rhombohedral Al4C3; HSE06 with spin-orbit coupling where it matters, over all directions; average electron effective mass 0.37 mₑ
ordered Bi2Se0.5S2.5 [C2/m]; r2SCAN+rVV10; compression modulus 33 GPa
GaSiO3 [P-31m]; r2SCAN+rVV10; theoretical bandgap energy 4.58 eV
Ca6Sn2O [Fm-3m], (110) surface; r²SCAN; surface formation energy 0.72 J m-2